Computed values

crystal & case & theory & remark & result \\
\hline
amorphous InGaZnO_x (In/Ga/Zn molar ratio 2/1/1) & O atom (neighbours In at 2.10 Å (which has 5 O), In at 2.12 Å (5 O), In at 2.25 Å (6 O), In at 2.41 Å (6 O)), pristine, quenched model 5, 1 eV broadening, energies calibrated against the measured ZnO peak & r2SCAN with half a core hole & such values missed their lab check; a learned potential made the glass & photon energy at which the O K-edge absorption cross section first reaches 0.25 Mb 531.64 eV; intensity-weighted mean energy of the O K-edge absorption (528–548 eV) 538.02 eV; energy of the 1st of 2 peaks in the oxygen K-edge X-ray absorption spectrum 533.8 eV; O K-edge NEXAFS peak energy (2nd peak out of 2) 538.7 eV \\
amorphous InGaZnO_x (In/Ga/Zn molar ratio 1/2/1) & O atom (neighbours Ga at 1.84 Å (which has 4 O), Zn at 1.91 Å (4 O), In at 2.15 Å (5 O)), pristine, quenched model 6, 1 eV broadening, energies calibrated against the measured ZnO peak & r2SCAN with half a core hole & such values missed their lab check; a learned potential made the glass & photon energy at which the O K-edge absorption cross section first reaches 0.25 Mb 531.86 eV; intensity-weighted mean energy of the O K-edge absorption (528–548 eV) 538.66 eV; energy of the 1st of 3 peaks in the oxygen K-edge X-ray absorption spectrum 538.2 eV; O K-edge NEXAFS peak energy (2nd peak out of 3) 541.8 eV; photon energy at the 3rd of 3 O K-edge absorption maxima 544.9 eV \\
amorphous Ga-Zn-O with Ga:Zn = 5:1 & O atom (neighbours Ga at 1.84 Å (which has 4 O), Zn at 2.04 Å (3 O), Zn at 2.06 Å (4 O), Zn at 2.10 Å (5 O); 2.65 Å from the defect) at an O vacancy (charge 0; the missing O was bonded to 1 Ga and 2 Zn; nearest metals Ga at 1.5 Å, Zn at 1.6 Å, Zn at 2.5 Å, Ga at 3.2 Å and Ga at 3.5 Å), 1 eV line broadening, absolute energy scale set by the measured peak of ZnO & LAK with a full core hole on r2SCAN geometries & such values missed their lab check; a learned potential made the glass & photon energy at which the O K-edge absorption cross section first reaches 0.25 Mb 532.17 eV; intensity-weighted mean energy of the O K-edge absorption (528–548 eV) 538.42 eV; energy of the 1st of 5 peaks in the oxygen K-edge X-ray absorption spectrum 533.6 eV; O K-edge NEXAFS peak energy (2nd peak out of 5) 535.2 eV; photon energy at the 3rd of 5 O K-edge absorption maxima 538.1 eV; energy of the 4th of 5 peaks in the oxygen K-edge X-ray absorption spectrum 541.4 eV \\
amorphous In-Ga oxide (In:Ga = 1:2) & O atom (neighbours Ga at 1.81 Å (which has 4 O), Ga at 1.95 Å (5 O), In at 2.22 Å (6 O); 2.66 Å from the defect) at an O vacancy (charge 0; the missing O was bonded to 1 In and 3 Ga; nearest metals Ga at 1.6 Å, Ga at 1.7 Å, Ga at 2.3 Å, In at 2.7 Å and Ga at 3.2 Å), 1 eV broadening, energy scale calibrated to ZnO's measured peak & r2SCAN with half a core hole & such values missed their lab check; a learned potential made the glass & photon energy at which the O K-edge absorption cross section first reaches 0.25 Mb 531.87 eV; intensity-weighted mean energy of the O K-edge absorption (528–548 eV) 538.85 eV; energy of the 1st of 4 peaks in the oxygen K-edge X-ray absorption spectrum 533.2 eV; O K-edge NEXAFS peak energy (2nd peak out of 4) 536.6 eV; photon energy at the 3rd of 4 O K-edge absorption maxima 538.8 eV; energy of the 4th of 4 peaks in the oxygen K-edge X-ray absorption spectrum 543.1 eV \\
amorphous In-Zn-O with In:Zn = 1:2 & mean spectrum of 56 random O atoms, without defects, with a broadening of 1 eV, energy calibration based on the measured peak position of ZnO & LAK with a full core hole on r2SCAN geometries & such values missed their lab check; a learned potential made the glass & photon energy at which the O K-edge absorption cross section first reaches 0.25 Mb 531.64 eV; intensity-weighted mean energy of the O K-edge absorption (528–548 eV) 538.37 eV; O K-edge absorption peak energy (single peak) 533.9 eV \\
amorphous Ga$_{2}$O$_{3}$ & O atom (neighbours Ga at 1.82 Å (which has 4 O), Ga at 1.83 Å (4 O), Ga at 2.18 Å (5 O); 2.43 Å from the defect) at an O vacancy (charge +2; the missing O was bonded to 3 Ga; nearest metals Ga at 1.9 Å, Ga at 2.1 Å, Ga at 2.4 Å, Ga at 3.5 Å and Ga at 3.5 Å), 1 eV line broadening, absolute energy scale set by the measured peak of ZnO & r2SCAN with half a core hole & such values missed their lab check; a learned potential made the glass & photon energy at which the O K-edge absorption cross section first reaches 0.25 Mb 532.26 eV; intensity-weighted mean energy of the O K-edge absorption (528–548 eV) 539.18 eV; energy of the 1st of 2 peaks in the oxygen K-edge X-ray absorption spectrum 535.4 eV; O K-edge NEXAFS peak energy (2nd peak out of 2) 537.5 eV \\
amorphous In-Ga-Zn oxide (In:Ga:Zn = 10:1:1) & O atom (neighbours In at 2.05 Å (which has 4 O), Zn at 2.08 Å (5 O), In at 2.20 Å (6 O), In at 2.26 Å (6 O); 1.77 Å from the defect) at an O vacancy (charge +2; the missing O was bonded to 4 In; nearest metals In at 2.0 Å, In at 2.2 Å, In at 2.3 Å, In at 2.3 Å and Ga at 3.4 Å), 1 eV broadening, energy scale calibrated to ZnO's measured peak & r2SCAN with a full core hole & such values missed their lab check; a learned potential made the glass & photon energy at which the O K-edge absorption cross section first reaches 0.25 Mb 531.35 eV; intensity-weighted mean energy of the O K-edge absorption (528–548 eV) 538.26 eV; energy of the 1st of 4 peaks in the oxygen K-edge X-ray absorption spectrum 533.8 eV; O K-edge NEXAFS peak energy (2nd peak out of 4) 537.7 eV; photon energy at the 3rd of 4 O K-edge absorption maxima 544.0 eV; energy of the 4th of 4 peaks in the oxygen K-edge X-ray absorption spectrum 547.3 eV \\
amorphous In-Zn-O with In:Zn = 1:5 & mean spectrum of 8 random O atoms, pristine, quenched model 6, 1 eV broadening, energies calibrated against the measured ZnO peak & r2SCAN with a full core hole & such values missed their lab check; a learned potential made the glass & photon energy at which the O K-edge absorption cross section first reaches 0.25 Mb 531.56 eV; intensity-weighted mean energy of the O K-edge absorption (528–548 eV) 538.59 eV; energy of the 1st of 2 peaks in the oxygen K-edge X-ray absorption spectrum 534.1 eV; O K-edge NEXAFS peak energy (2nd peak out of 2) 538.0 eV \\